Ir2PtZn8 in Cmmm
functional: r²SCAN
DOS(EF) (with SOC): 0.40 per eV per atom
atomization energy per atom with SOC: 2.96 eV per atom